Calculated properties

## orthorhombic Ti₅MnPt₆(001) in Immm, 5.9 Å thick
DFT (PBEsol) results
remark: doubtful
work function φ: 4.5 eV

## rhombohedral Sc₄RhNi₂(0001) in R-3m, 14.4 Å thick
HSE06 hybrid DFT results
work function φ: 2.7 eV

## Ba2Au5Ga, (100) film, about 10 Å thick (on the ordered crystal's own axes)
TM results
work function φ: 3.8 eV

## monoclinic Ba₂CaTaO₆(010) in C2/m, 5.9 Å thick
HISS results
work function φ: 6.3 eV

## monoclinic Ba₃Ga₂Si₄(110) in C2/m, 7.9 Å thick
r²SCAN+SOC results
work function φ: 3.2 eV

## orthorhombic WAg(100) in Cmme, 7.9 Å thick
HSE06 hybrid DFT results
work function φ: 3.9 eV

## orthorhombic Hf₂MoPtSi₂(010) in Pmc2₁, 15.4 Å thick
rev-vdW-DF2 results
work function φ: 4.4 eV

## rhombohedral Mg₂BiN(11-20) in R-3m, 8.2 Å thick
HSE06 hybrid DFT results
work function φ: 4.4 eV

## hexagonal Ti₄InSnC₂(11-20) in P-6m2, 6.2 Å thick
r²SCAN+SOC results
work function φ: 3.6 eV

## tetragonal HfPdZn₄(110) in P4/mmm, 10.6 Å thick
DFT-LDA results
work function φ: 4.1 eV

## CrPdP, thin (10-10)-oriented layer, ~11 Å thick
rev-vdW-DF2 results
work function φ: 4.5 eV

## orthorhombic Pd₅In₂Ge(100) in Pbam, 8.4 Å thick
rev-vdW-DF2 results
work function φ: 4.6 eV

## rhombohedral Mg₄PdZn₂(0001) in R-3m, 14.4 Å thick
DFT-LDA results
work function φ: 3.6 eV

## cubic NbCoNiAl(110) in F-43m, 10.4 Å thick
r2SCAN meta-GGA results
remark: doubtful
work function φ: 4.4 eV

## rhombohedral MoPd₄(10-11) in R-3m, 4.7 Å thick
HSE06 hybrid DFT results
work function φ: 4.8 eV

## tetragonal MgLa₂N₂(100) in I4/mmm, 9.3 Å thick
HSE06 hybrid DFT results
work function φ: 2.5 eV

## tetragonal Zr₂Co₂Al(100) in P4/mbm, 3.4 Å thick
r²SCAN+rVV10 results
work function φ: 3.3 eV

## triclinic CsInBr₃(110) in P-1, 8.4 Å thick
DFT-LDA results
work function φ: 5.0 eV

## MgIn3Sn2, (010) film, about 14 Å thick (on the ordered crystal's own axes), with Sb for the outermost Sn
HSE06 hybrid DFT results
work function φ: 4.0 eV

## tetragonal YCuBC(100) in P4/nmm, 3.5 Å thick
HSE06 hybrid DFT results
work function φ: 3.5 eV

## hexagonal Mg₅Zn(11-20) in P-6m2, 4.7 Å thick
r2SCAN meta-GGA results
work function φ: 3.6 eV

## tetragonal TiSiC₂(100) in P-4m2, 4.8 Å thick
HSE06 hybrid DFT results
remark: doubtful
work function φ: 4.6 eV

## rhombohedral Co₂AgSn₄(10-11) in R-3m, 10.7 Å thick
r²SCAN+rVV10 results
work function φ: 4.5 eV

## monoclinic Pb₆S₅(110) in C2/m, 17.6 Å thick
HSE06 hybrid DFT results
work function φ: 3.0 eV